Simulation summary

* α-cristobalite SiO2(101) with 4.9 single silanols per nm², band of the rock of CH2 bonded to C and N (mixed with the rock of CH3 bonded to C; the 2nd highest in wavenumber of 3 such; one mode per cell) at the reacting site after the step O-H* + Hf(NEt2)4 → O-Hf(NEt2)3* + HNEt2, 1.6 nm² cell: PBEsol (remark: not checked against measurements; the product may have lower forms; rough, from few k-points) IR intensity per cell summed over both in-plane directions 11 km/mol
* amorphous In-Zn oxide (In:Zn = 1:3), Zn atom (bonded to 4 O; 3.25 Å from the defect) at an O vacancy holding two H (charge 0; as two H on metals; the missing O was bonded to 1 In and 3 Zn; nearest metals In at 2.0 Å, Zn at 2.1 Å, Zn at 2.1 Å, Zn at 2.3 Å and In at 3.3 Å): HSE06 on r2SCAN geometries (remark: such values missed their lab check; a learned potential made the glass) ⁶⁷Zn NMR quadrupolar coupling parameter C_Q -13.2 MHz